Calculated properties

HCl* + O* → OH* + Cl* over Ru(0001) at an O precoverage of 9.8 per nm², simulation cell of 1.02 nm² in the surface plane; harmonic transition-state theory on r2SCAN+rVV10//rev-vdW-DF2 (remark: the same calculation in rev-vdW-DF2 missed its lab check on clean surfaces' barriers); log10 of the forward rate coefficient in s⁻¹ per surface site at 200 °C, for unit coverages of the reactants: 12.2; log10 of the forward rate coefficient in s⁻¹ per surface site at 300 °C, for unit coverages of the reactants: 12.3; log10 of the forward rate coefficient in s⁻¹ per surface site at 400 °C, for unit coverages of the reactants: 12.4; log10 of the reverse rate constant in s⁻¹ at 300 °C, per site at unit coverages: 5.4